Simulation summary

Crystal, Method, Result
"Si0.5Ge0.5 contacted by amorphous Ti0.50(Si,Ge)0.50 (sample 2) with Sb in place of Ge at site 3 of plane 4 (neighboring atoms: 1 Ge, 3 Si)", "r²SCAN (VASP, relaxed, force limit: 0.015, spin orbit: False)", ΔE_seg (bulk reference) -0.314 eV; change in electron Schottky barrier height -0.469 eV; volume change on adding the dopant 9.30 Å³
"B for Si in the film (site 10, with 7 Ti and 2 Si as neighbours) at a contact of amorphous Ti0.33Si0.67 on Si, sample 4", "PET-MAD (a learned potential, unrelaxed)", ΔE_seg (bulk reference) -0.483 eV
"In for Si in plane 2 (site 1, with 4 Si as neighbours) at a contact of amorphous Ti0.33Si0.67 on Si, sample 2", HSE06 + SOC, ΔE_seg (bulk reference) -0.632 eV; change in electron Schottky barrier height 0.0373 eV
"P in a void of the film (site 1, with no as neighbours) at a contact of amorphous Ti0.33(Si,Ge)0.67 on Si0.5Ge0.5, sample 3", "PET-MAD (a learned potential, unrelaxed)", ΔE_seg (bulk reference) 1.84 eV
"substitutional sulfur impurity at the Si0.5Ge0.5/amorphous Ti0.50(Si,Ge)0.50 junction (sample 15, atomic plane 1, germanium site 4, adjacent to 1 titanium, 1 germanium and 2 silicon atoms)", HSE06 + SOC, ΔE_seg (bulk reference) -2.59 eV; change in electron Schottky barrier height -0.511 eV
"In dopant occupying Si site 4 in plane 2 of an amorphous Zr0.50Si0.50 contact to Si (1 Zr and 4 Si nearest neighbors, sample 3)", "r²SCAN (VASP, relaxed, spin orbit: False)", ΔE_seg (bulk reference) -1.44 eV; change in electron Schottky barrier height 0.236 eV; volume change on adding the dopant 6.49 Å³
"As for Si in plane 1 (site 3, with 1 Ti, 1 Ge and 2 Si as neighbours) at a contact of amorphous Ti0.50(Si,Ge)0.50 on Si0.5Ge0.5, sample 1", "r²SCAN (VASP, relaxed)", ΔE_seg (bulk reference) -1.06 eV; change in electron Schottky barrier height -0.291 eV; volume change on adding the dopant 4.00 Å³
"substitutional B on Si site 1 (1 Ti, 1 Ge and 3 Si neighbors) in plane 1 of the amorphous Ti0.50(Si,Ge)0.50/Si0.5Ge0.5 interface (sample 1)", "r²SCAN (VASP, relaxed)", ΔE_seg (bulk reference) -0.364 eV; change in electron Schottky barrier height 0.242 eV; volume change on adding the dopant -10.9 Å³
"Ga for Si in plane 1 (site 4, with 4 Ti and 4 Si as neighbours) at a contact of amorphous Ti0.50Si0.50 on Si, sample 3", "PET-MAD (a learned potential, unrelaxed)", ΔE_seg (bulk reference) -0.471 eV
"a-Ti0.50Si0.50/Si (contact sample 1, dopant: As_Si, plane 2, site 1, NN: 4 Si)", "PET-MAD (a learned potential, unrelaxed)", ΔE_seg (bulk reference) -0.154 eV
"substitutional gallium impurity at the Si0.5Ge0.5/amorphous Ti0.50(Si,Ge)0.50 junction (sample 9, atomic plane 1, germanium site 4, adjacent to 3 titanium, 2 germanium and 1 silicon atoms)", "r²SCAN (VASP, relaxed)", ΔE_seg (bulk reference) -0.532 eV; change in electron Schottky barrier height 0.137 eV; volume change on adding the dopant -2.62 Å³
"selenium interstitial at site 1 (2 Ti, 3 Ge and 2 Si neighbours) in an amorphous Ti0.50(Si,Ge)0.50 contact layer on Si0.5Ge0.5 (sample 21)", "r²SCAN (VASP, relaxed)", ΔE_seg (bulk reference) -2.41 eV; change in electron Schottky barrier height 0.130 eV; volume change on adding the dopant 8.54 Å³
"In dopant occupying Si site 3 in plane 1 of an amorphous Mo0.33Si0.67 contact to Si (2 Mo and 3 Si nearest neighbors, sample 2)", "PET-MAD (a learned potential, unrelaxed)", ΔE_seg (bulk reference) 0.111 eV
"indium dopant replacing germanium at site 7 of plane 1, next to 3 Ti, 2 Ge and 1 Si atoms, in an amorphous Ti0.50(Si,Ge)0.50 contact to Si0.5Ge0.5 (wide sample 3)", "r²SCAN (VASP, unrelaxed)", ΔE_seg (bulk reference) -1.39 eV; change in electron Schottky barrier height 0.055 eV
"Sb for Si in plane 2 (site 1, with 4 Si as neighbours) at a contact of amorphous Ti0.62Si0.38 on Si, sample 2", "r²SCAN (VASP, relaxed)", ΔE_seg (bulk reference) -0.901 eV; change in electron Schottky barrier height -0.0785 eV; volume change on adding the dopant 9.99 Å³
"sulfur impurity replacing silicon at film site 2, surrounded by 4 Si atoms, in sample 18 of an amorphous Ti0.50Si0.50 contact to silicon", "r²SCAN (VASP, relaxed)", ΔE_seg (bulk reference) -1.13 eV; change in electron Schottky barrier height -0.798 eV; volume change on adding the dopant 1.12 Å³